Simulation summary

Ag2Cu3(001) surface in P4/nmm, 16.4 Å thin film / PET-OMAD-S (machine-learned potential) / surface energy per unit area: 1.17 J/m^2
MgLa2Co2(010) surface in Immm, 5.7 Å thin film / r2SCAN / surface energy per unit area: 0.81 J/m^2
Rh8In(110) surface in I4/mmm, 11.5 Å thin film / PET-OMat-S (machine-learned potential) / surface energy per unit area: 2.36 J/m^2
RhNiCuZn(110) surface in F-43m, 8.2 Å thin film / r2SCAN / surface energy per unit area: 1.74 J/m^2
Cs2AgF4 in I4/mmm, (001) surface, 14.4 Å film / r2SCAN / surface energy per unit area: 0.14 J/m^2
MgAgBi(001) surface in P4/nmm, 20.6 Å thin film / PET-OMat-S (machine-learned potential) / surface energy per unit area: 0.20 J/m^2
Mo3Zn2N in P4132, (001) surface, 8.4 Å film / r2SCAN / surface energy per unit area: 2.52 J/m^2
PbVO3Cl(001) surface in Pnma, 10.7 Å thin film / HSE06 / surface energy per unit area: 0.20 J/m^2
Au2Sn3(10-11) surface in R-3c, 11.7 Å thin film / HISS (remark: doubtful: it includes the strain energy of another functional's geometry) / surface energy per unit area: 0.49 J/m^2
Pd3In in Pm-3m, (311) surface, 6.0 Å film / HISS (remark: doubtful: it includes the strain energy of another functional's geometry) / surface energy per unit area: 1.37 J/m^2
Al2BP2As(11-20) surface in P3m1, 9.2 Å thin film / LDA (remark: doubtful: it includes the strain energy of another functional's geometry) / surface energy per unit area: 0.95 J/m^2
SrOs2O6(10-11) surface in P-31m, 3.4 Å thin film / r²SCAN+D3(BJ) / surface energy per unit area: 0.83 J/m^2
W4Mo3(11-20) surface in R3m, 4.4 Å thin film / HSE06 (remark: doubtful: it includes the strain energy of another functional's geometry) / surface energy per unit area: 3.38 J/m^2
LaTaN2O in Pbcm, (010) surface, 5.6 Å film / PBEsol / surface energy per unit area: 1.33 J/m^2
perovskite CaFeO3(100) surface in Pnma, 5.3 Å thin film / SevenNet-l3i5 (machine-learned potential) / surface energy per unit area: 0.75 J/m^2
Rh2Zn4GeSi(11-20) surface in P-6m2, 8.1 Å thin film / optB88-vdW (remark: doubtful: it includes the strain energy of another functional's geometry) / surface energy per unit area: 1.13 J/m^2